O2U (#225)
functional: r2SCANh
U spin magnetic moment m_s: 1.70 μB
experimental value: ordered moment = 1.82 μB (for U, neutron diffraction)